Task: estimate the r2SCAN result for W3SiGe5(010) surface (Fmm2) (7.1 Å thick layer).
Answer: WF 4.42 eV

Q: What does PBE give for CuCrS2(11-20) surface (R3m) (6.9 Å thick layer)?
A: The WF is 4.80 eV.

Task: estimate the LDA result for a neutral S vacancy (V_S) in a sheet of NbS2 (36 atoms/cell) (remark: doubtful).
Answer: WF 5.55 eV

Q: What does PBEsol give for a 2D sheet of Ta2PdS6?
A: The WF is 5.53 eV.

Task: estimate the r2SCAN result for α-WB(110) surface (6.6 Å thick layer).
Answer: WF 4.59 eV

Q: What does PBE give for WMo(100) surface (Cmmm) (6.4 Å thick layer)?
A: The WF is 3.99 eV.

Q: What does PBEsol give for the (010) surface of Ta3CN2 (Cm) (4.4 Å film)?
A: The WF is 4.23 eV.

Q: What does PBE give for HfMoC(11-20) surface (P3m1) (4.7 Å thick layer)?
A: The WF is 3.41 eV.

Task: estimate the PBEsol result for Si3CGe2(11-20) surface (P3m1) (7.3 Å thick layer).
Answer: WF 4.69 eV

Q: What does r2SCAN give for LaPd2Ge2(100) surface (I4/mmm) (6.5 Å thick layer)?
A: The WF is 3.94 eV.

Task: estimate the PBEsol result for a (110) film of MnTe (about 10 Å thick, with Sn for the outermost Mn).
Answer: WF 3.93 eV

Q: What does PBE give for CoCuTe4(001) surface (P2_1/c) (12.7 Å thick layer)?
A: The WF is 4.57 eV.

Q: What does r2SCAN give for a (100)-cut slab of TiNiSi2 (≈8-Å-thick layer with the outermost Ti substituted by Ta, indices in the ordered crystal's lattice basis)?
A: The WF is 4.47 eV.

Task: estimate the LDA result for substitutional Sn on the Ga site (Sn_Ga) in a sheet of GaS (1 of 18 replaced).
Answer: WF 4.53 eV

Q: What does PBE give for KMnP(100) surface (P4/nmm) (5.7 Å thick layer) (remark: not the ground state)?
A: The WF is 2.84 eV.

Q: What does PBE give for CoNiAl2(110) surface (Pmm2) (4.3 Å thick layer)?
A: The WF is 4.55 eV.

Task: estimate the PBE result for CoNi2Al3(10-10) surface (P-3m1) (10.5 Å thick layer).
Answer: WF 4.22 eV

Q: What does PBEsol give for the (0001) surface of Ag (R-3m) (14.6 Å film)?
A: The WF is 4.55 eV.
Measurements on Ag (Fm-3m) find a work function of 4.74 eV.

Task: estimate the WC result for Zr2OsCu(110) surface (P4/mmm) (9.2 Å thick layer).
Answer: WF 4.01 eV

Task: estimate the LDA result for the (10-10) surface of Ni3Sn (P63/mmc) (9.1 Å film).
Answer: WF 4.65 eV

Task: estimate the PBE result for the (110) surface of L10 NiFe (P4/mmm) (10.5 Å film).
Answer: WF 4.32 eV

Q: What does PBEsol give for the (110) surface of TaNbN2 (Cmc21) (12.3 Å film)?
A: The WF is 3.04 eV.

Q: What does optB88-vdW give for a 2D sheet of WReSe4 (Cm) (1-layer slab)?
A: The WF is 4.46 eV.

Task: estimate the LDA result for beta-ZrSi(001) surface (Cmcm) (9.4 Å thick layer).
Answer: WF 3.85 eV